Calculated properties

formula, space group, case, functional, remark, result, measured
Hf3ZrS4Se4, P3m1, "sheet, 1 layer", PBE0@PBE, -, E_vac − E_VBM 6.5 eV, -
hexagonal TiCrP, P-62m, "substitutional Mn on the Cr site (Mn_Cr), 1 in 9", PET-OMat-S (machine-learned potential), -, substitutional energy -0.3 eV, -
AlBN2, P3m1, -, GGA-PBE, -, ΔHf -0.9 eV atom⁻¹, -
rhombohedral Re4As6S3, R3m, "substitutional vanadium on the Re site (next to 3 As, 3 Re and 3 S), 1 in 8", LDA, doubtful: it includes the strain energy of another functional's geometry, substitutional energy -0.1 eV, -
tetragonal LaCo2C2, I4/mmm, "neutral C monovacancy (V_C), 25-atom cell", GGA-PBEsol, -, N(E) within ~0.4 eV of EF 0.478 states/eV per atom, -
tetragonal TiZrCN, P4mm, -, LDA, -, N(E) within ~0.4 eV of EF 0.252 states/eV per atom, -
cubic Nb(0 0 1) surface, Im-3m, 13.2 Å film, SevenNet-0 (machine-learned potential), -, surface energy σ 2.6 J/m2, "Nb (Im-3m): mean surface energy = 2.1 J/m² (high temperature, near melting point)"
monoclinic LiScTe4(0 0 1) surface, P2_1/c, 7.0 Å film, GGA-PBE, -, calculated minimum direct band gap 0.746 eV, -
rhombohedral Sn2GeSi(11-20) surface, R3m, "8.6 Å film, hydrogen-capped", RPBE, -, electron affinity 3.7 eV, -
Ca2N, R-3m, "(11-20) surface, 5.4 Å film", r2SCAN+D4, doubtful: it includes the strain energy of another functional's geometry, surface energy σ 1.0 J/m2, -
CuPt-ordered InGaSb2, -, "substitutional Zn on the Ga site (Zn_Ga), under -1.5% of biaxial strain in the (0001) plane ({111} on the underlying cubic axes), 1 in 7", GGA-PBEsol, -, unit-cell parameter a 4.400 Å; lattice parameter c 22.15 Å; average nearest-neighbor distance at the 4-coordinate dopant site 2.627 Å; relative variation of the volume per atom 0.026 %, -
orthorhombic SrZrO3(1 0 0) surface, Pnma, 5.8 Å film, GGA-PBEsol, -, E_vac − E_VBM 5.1 eV, -